At the B3LYP-D4/C-PCM with 12 explicit outer waters level, [ReO3(HO2)(H2O2)(H2O)] in aqueous solution (octahedral, singlet, ligand bound by 1 O and 1 OH, protonated at O ×2 and coordinated O; ligand, in any protonation state: peroxide) shows a Re–O(ligand) distance (mean) of 2.026 Å, a mean bond length from Re to the ligand's OH of 2.419 Å, a d_avg(Re=O) of 1.722 Å, an average Re–OH₂ bond length of 2.170 Å, a number of solute–H···OH₂ hydrogen bonds to the outer waters of 4 and a number of hydrogen bonds accepted from outer-sphere water molecules of 4.